{"formula": "monoclinic Cu2SiS3", "sg": "Cc", "xc": "r²SCAN", "field gradient Vzz (Si) [×10²¹ V/m²]": -3.36, "field gradient's asymmetry (Si)": 0.66}
{"formula": "Ti6PdN", "sg": "P-1", "xc": "r²SCAN", "formation energy [eV/atom]": -0.63}
{"formula": "Ti12CoIn3", "sg": "P4/mmm", "xc": "r²SCAN", "calculated band gap [eV]": 0.00}
{"formula": "Sr2Ir2Ga3", "sg": "C2/m", "xc": "r²SCAN", "electrons per atom (filled shells, Ir 5d)": 8.3, "band centre from the Fermi level (filled shells, Ir 5d) [eV]": -2.48, "electrons per atom (filled shells, Ga 4s)": 1.3, "band centre from the Fermi level (filled shells, Ga 4s) [eV]": -6.63, "electrons per atom (filled shells, Ga 4p)": 2.3, "band centre from the Fermi level (filled shells, Ga 4p) [eV]": -3.10}